{"compound": "zincblende aluminum phosphide", "space_group": "F-43m", "system": "Er(Al) defect, in the growth that favours it most, with chemical potentials relative to the elements of -2.17 eV for Er and 0 eV for Al", "method": "r²SCAN with HSE06 band edges", "remark": "the guest's 4f shell is frozen; not checked against measurements", "defect formation energy at the valence band maximum (q = 0) [eV]": 2.17, "formation energy (EF = Eg/2) [eV]": 2.17}